DFT results

We ran HSE06 on the P_Si-Ti_Hf complex in hafnon (hafnium(IV) silicate) (charge -3, spin 1, about C1 symmetry, nucleus: Si with 4 O at 1.65 to 1.74 Å and 1 P at 2.33 Å, 3.53 Å from the atom with the most spin) and found that its atomic spin population (Voronoi partitioning) is 0.005 electrons, its s contribution to the site's PAW-sphere spin magnetisation is 0.001 electrons, its spin-up minus spin-down p occupation in the atom's PAW sphere is 0.002 electrons and its d-projected spin magnetization within the atom's PAW sphere is 0.001 electrons.
When a surface O atom (bonded to 2 Ir, and to C of the adsorbate; 0.4 Å above the adsorbate-free surface's top heavy atom) beside intact adsorbed CpH on Ir(111), with a quarter layer of O in fcc hollows (2×2) (coverage 0.98 per nm²) is calculated with PBEsol ΔSCF on r2SCAN+rVV10 geometries (remark: its lab check passed, but had no case like this; a bond of the surface opens), the O 1s core-level binding energy (CLBE, Fermi-level reference, aligned to one measured peak) is 530.70 eV.
We ran PBEsol on r2SCAN geometries on a single interstitial Sn atom in a-Ru₇₂B₂₈ (relaxation started from the biggest holes in the network, averaged over sites) (remark: the same calculation in r2SCAN missed its lab check; a learned potential made the glass; other atoms move most in some hops; single hops understate the barrier to diffusion) and found that its lowest single-hop migration barrier is 2.42 eV.
When a Cl atom (in ClH2Si; bonded to Si) of reacted SiH2Cl2 (split into ClH2Si (on O) and Cl (on In)) on (111)-oriented bixbyite In₂O₃ with a bare surface (adsorbate coverage of 0.56 per nm²) is calculated with r2SCAN ΔSCF on r2SCAN+rVV10 geometries (remark: its lab check passed, but had no case like this; other products may be lower), the Cl 2p3/2 binding energy (referenced to the vacuum level of the adsorbate-free surface, calibrated to one measured line) is 205.75 eV.